YAuZn11 intermetallic (C2/m, no. 12) / DFT (r2SCAN) / electrons per atom (filled shells, Y 4d): 3.0 / band centre from the Fermi level (filled shells, Y 4d): -2.06 eV / electrons per atom (filled shells, Au 5d): 9.7 / band centre from the Fermi level (filled shells, Au 5d): -5.51 eV / electrons per atom (filled shells, Zn 3d): 10 / band centre from the Fermi level (filled shells, Zn 3d): -7.70 eV
strontium indium gallium silicide Sr3InGaSi2 (Imm2, no. 44) / DFT (r2SCAN) / electrons per atom (filled shells, Ga 4p): 2.6 / band centre from the Fermi level (filled shells, Ga 4p): -2.72 eV / electrons per atom (filled shells, Si 3p): 3.7 / band centre from the Fermi level (filled shells, Si 3p): -2.00 eV
Ba3Sb2O (Pbam, no. 55) / r2SCAN+rVV10 / electrons per atom (filled shells, O 2p): 5.3 / band centre from the valence band top (filled shells, O 2p): -2.47 eV
C16H19I3N2 (C2/m, no. 12) / r2SCAN+rVV10 / electrons per atom (filled shells, I 5p): 5.2 / band centre from the valence band top (filled shells, I 5p): -1.96 eV
hexagonal antiperovskite Ba3SbN / r2SCAN+rVV10 / electrons per atom (filled shells, Ba 5p): 6.0 / band centre from the valence band top (filled shells, Ba 5p): -13.20 eV / electrons per atom (filled shells, Sb 5s): 1.8 / band centre from the valence band top (filled shells, Sb 5s): -7.91 eV / electrons per atom (filled shells, Sb 5p): 4.8 / band centre from the valence band top (filled shells, Sb 5p): -1.12 eV
calcium magnesium antimonide CaMg5Sb4 (P-3m1, no. 164) / r2SCAN+rVV10 / electrons per atom (filled shells, Sb 5s): 1.8 / band centre from the valence band top (filled shells, Sb 5s): -9.24 eV / electrons per atom (filled shells, Sb 5p): 5.0 / band centre from the valence band top (filled shells, Sb 5p): -2.29 eV
MgPdCuIn (F-43m) / DFT (r2SCAN) / electrons per atom (filled shells, Pd 4d): 9.5 / band centre from the Fermi level (filled shells, Pd 4d): -3.34 eV / electrons per atom (filled shells, Cu 3d): 9.8 / band centre from the Fermi level (filled shells, Cu 3d): -3.21 eV / electrons per atom (filled shells, In 5s): 1.3 / band centre from the Fermi level (filled shells, In 5s): -6.38 eV
MgIrPdIn intermetallic (F-43m, no. 216) / DFT (r2SCAN) / electrons per atom (filled shells, Ir 5d): 8.4 / band centre from the Fermi level (filled shells, Ir 5d): -2.38 eV / electrons per atom (filled shells, Pd 4d): 9.4 / band centre from the Fermi level (filled shells, Pd 4d): -3.40 eV / electrons per atom (filled shells, In 5s): 1.2 / band centre from the Fermi level (filled shells, In 5s): -6.74 eV
actinium magnesium hydride AcMg2H7 (P41212, no. 92) / DFT (r2SCAN) / electrons per atom (filled shells, Ac 6d): 2.1 / band centre from the valence band top (filled shells, Ac 6d): -2.58 eV / electrons per atom (filled shells, Ac 5f): 0.6 / band centre from the valence band top (filled shells, Ac 5f): -1.65 eV / electrons per atom (filled shells, H 1s): 1.4 / band centre from the valence band top (filled shells, H 1s): -2.37 eV
ScTiAl6 intermetallic (P4/mmm, no. 123) / DFT (r2SCAN) / electrons per atom (filled shells, Sc 3d): 2.3 / band centre from the Fermi level (filled shells, Sc 3d): -2.29 eV / electrons per atom (filled shells, Ti 3d): 3.2 / band centre from the Fermi level (filled shells, Ti 3d): -2.11 eV / electrons per atom (filled shells, Al 3p): 2.2 / band centre from the Fermi level (filled shells, Al 3p): -4.02 eV
zinc aluminum boride ZnAlB (P-3m1, no. 164) / DFT (r2SCAN) / electrons per atom (filled shells, Zn 3d): 10 / band centre from the Fermi level (filled shells, Zn 3d): -7.76 eV / electrons per atom (filled shells, Al 3p): 2.1 / band centre from the Fermi level (filled shells, Al 3p): -5.27 eV / electrons per atom (filled shells, B 2p): 2.8 / band centre from the Fermi level (filled shells, B 2p): -5.80 eV
Rh4CuAl3 intermetallic (R-3m, no. 166) / DFT (r2SCAN) / electrons per atom (filled shells, Rh 4d): 8.5 / band centre from the Fermi level (filled shells, Rh 4d): -2.77 eV / electrons per atom (filled shells, Cu 3d): 9.7 / band centre from the Fermi level (filled shells, Cu 3d): -2.41 eV / electrons per atom (filled shells, Al 3p): 2.0 / band centre from the Fermi level (filled shells, Al 3p): -4.09 eV